DFT results

Crystal	Space group	Case	Functional	Cell volume per atom [Å³ per atom]
In7P2As4Sb	R3m	at p = 4 GPa	PET-OMat-S (machine-learned potential)	27.6